{"formula": "marcasite-type osmium diphosphide", "case": "-1% uniaxial strain parallel to [100]", "xc": "r2SCAN", "E(ε) − E(0) [meV per atom]": 1.734, "uniaxial tensile stress (negative in compression) [GPa]": -3.745}
{"formula": "BN", "sg": "P63/mmc", "case": "+0.5% biaxial strain in the (0001) plane", "xc": "rVV10", "E(ε) − E(0) [meV per atom]": 1.475, "average in-plane stress (tensile positive) [GPa]": 5.110}
{"formula": "Co₃Ni₂Si₁₀", "sg": "Immm, No. 71", "case": "+3% equibiaxial strain in (001), other strain components zero", "xc": "SevenNet-l3i5 (machine-learned potential)", "E(ε) − E(0) [meV per atom]": 24.61, "average in-plane stress (tensile positive) [GPa]": 9.205}
{"formula": "ordered Zr₀.₅Ti₀.₅O₂", "sg": "C2/m, No. 12", "case": "biaxially strained by -0.5% in the (001) plane", "xc": "PET-MAD-S 1.6+D3(BJ) (machine-learned potential)", "E(ε) − E(0) [meV per atom]": 0.504, "average in-plane stress (tensile positive) [GPa]": -1.256}
{"formula": "ordered Si₀.₅Ge₀.₂₅Sn₀.₂₅", "sg": "R3m, No. 160", "case": "biaxially strained by -1.2% in the (0001) plane", "xc": "MACE-MPA-0 (machine-learned potential)", "E(ε) − E(0) [meV per atom]": 2.874, "average in-plane stress (tensile positive) [GPa]": -1.583}
{"formula": "hcp aluminum", "sg": "P6₃/mmc, No. 194", "case": "sheared by +1.5% between the [1-100] and [11-20] axes", "xc": "PBE", "E(ε) − E(0) [meV per atom]": 0.177, "shearing stress (τ) [GPa]": 0.250}
{"formula": "fluorite-type Al₂Cu", "sg": "Fm-3m, No. 225", "case": "biaxially strained by -3% in the (001) plane", "xc": "PET-OMAD-S (machine-learned potential)", "E(ε) − E(0) [meV per atom]": 15.20, "average in-plane stress (tensile positive) [GPa]": -5.218}
{"formula": "Rb₂ScAgCl₆", "sg": "P4/mmm, No. 123", "case": "+2% uniaxial strain parallel to [110]", "xc": "SevenNet-l3i5 (machine-learned potential)", "E(ε) − E(0) [meV per atom]": 0.817, "uniaxial tensile stress (negative in compression) [GPa]": 0.431}
{"formula": "HfSn2GeO8", "sg": "Pmmm", "case": "-1.6% biaxial strain in the (100) plane", "xc": "r2SCAN", "E(ε) − E(0) [meV per atom]": 7.352, "average in-plane stress (tensile positive) [GPa]": -6.212}
{"formula": "chromium mononitride", "sg": "I4/mmm, No. 139", "case": "sheared by +1.2% between the [100] and [001] axes", "xc": "PET-OMat-S (machine-learned potential)", "E(ε) − E(0) [meV per atom]": 0.389, "shearing stress (τ) [GPa]": 1.247}
{"formula": "ordered Sc₀.₅In₀.₅N", "sg": "P4/mmm, No. 123", "case": "+1.5% uniaxial strain parallel to [001]", "xc": "PET-OMat-S+D3(BJ) (machine-learned potential)", "E(ε) − E(0) [meV per atom]": 1.834, "uniaxial tensile stress (negative in compression) [GPa]": 3.247}
{"formula": "InGaAl₅As₇", "sg": "Cm, No. 8", "case": "uniaxial [010] strain of +2%, laterally clamped", "xc": "GFN1-xTB (tight binding)", "E(ε) − E(0) [meV per atom]": 2.780, "uniaxial tensile stress (negative in compression) [GPa]": 1.920}
{"formula": "Y₂Sc₃N₅", "sg": "C2/m, No. 12", "case": "biaxially strained by -1.5% in the (001) plane", "xc": "PET-MAD-S 1.6 (machine-learned potential)", "E(ε) − E(0) [meV per atom]": 7.290, "average in-plane stress (tensile positive) [GPa]": -6.333}
{"formula": "FeSi-type cobalt monosilicide", "case": "biaxially strained by +0.5% in the (111) plane", "xc": "GFN1-xTB (tight binding)", "E(ε) − E(0) [meV per atom]": 0.495, "average in-plane stress (tensile positive) [GPa]": 1.385}
{"formula": "HfZrVN₃", "sg": "Imm2, No. 44", "case": "biaxially strained by -1% in the (001) plane", "xc": "SevenNet-l3i5 (machine-learned potential)", "E(ε) − E(0) [meV per atom]": 2.874, "average in-plane stress (tensile positive) [GPa]": -4.225}
{"formula": "TiVSi2", "sg": "Pmm2", "case": "+2.4% biaxial strain in the (010) plane", "xc": "PBE", "remark": "doubtful", "E(ε) − E(0) [meV per atom]": 7.333}